When LaYMo2Si2C (Cm) is calculated with DFT-r2SCAN, the permittivity at 633 nm (ε1) is 6.4 and the permittivity at 633 nm (ε2) is 20.
We ran DFT-r2SCAN on HfNi6Ge4 (P-6m2) and found that its permittivity at 633 nm (ε1) is 3.8 and its permittivity at 633 nm (ε2) is 21.
We ran DFT-r2SCAN on Sr2CuN (Cmcm) and found that its permittivity at 633 nm (ε1) is 1.8 and its permittivity at 633 nm (ε2) is 12.
We ran DFT-r2SCAN on Th2Cu4GaSi3 (P-4m2) and found that its permittivity at 633 nm (ε1) is 5.5 and its permittivity at 633 nm (ε2) is 23.
When Hf4AgSi4 (C2/m) is calculated with DFT-r2SCAN, the permittivity at 633 nm (ε1) is 3.5 and the permittivity at 633 nm (ε2) is 19.
When CaCu2Si2 (P4/nmm) is calculated with DFT-r2SCAN, the permittivity at 633 nm (ε1) is -4.7 and the permittivity at 633 nm (ε2) is 12.
We ran DFT-r2SCAN on SrAg3In9 (C2/m) and found that its permittivity at 633 nm (ε1) is -26 and its permittivity at 633 nm (ε2) is 24.
We ran DFT-r2SCAN on Ba3Pt2Zn2 (Immm) and found that its permittivity at 633 nm (ε1) is -2.5 and its permittivity at 633 nm (ε2) is 16.
We ran r2SCAN+rVV10 on Sn4TeSe4 (I4/m) and found that its permittivity at 633 nm (ε1) is 21 and its permittivity at 633 nm (ε2) is 16.
We ran DFT-r2SCAN on Sc3Ir (Pnma) and found that its permittivity at 633 nm (ε1) is 0.82 and its permittivity at 633 nm (ε2) is 19.
We ran r2SCAN+rVV10 on La6GeAs2Se3 (C2/m) and found that its permittivity at 633 nm (ε1) is 5.6 and its permittivity at 633 nm (ε2) is 4.6.
When Ca2RuRh3Si4 (P-4m2) is calculated with DFT-r2SCAN, the permittivity at 633 nm (ε1) is 1.2 and the permittivity at 633 nm (ε2) is 16.